crystal  functional  remark  energy change of the surface reaction, each species adsorbed on its own [eV]
CHCOH* → CCOH* + H* on Ru(10-11)  RPBE//rev-vdW-DF2  not checked against measurements  -0.13